Computed values

S diffusion along the coincidence-site-lattice interface between Cu(111) and Al-terminated α-Al2O3(0001), 13:4 heterointerface supercell, azimuthal angle 13.9°, misfit strain of -4.2% and -4.2% accommodated in Al2O3 / r2SCAN (remark: this method missed its lab check; an idealized interface; metastable, as the host can rebuild around the defect; the cell's two interfaces act on each other across the thin layer) / activation energy difference relative to bulk diffusion, along the easiest direction: -0.02 eV / lowest grain-boundary diffusion activation energy relative to bulk, including the segregation energy: -1.35 eV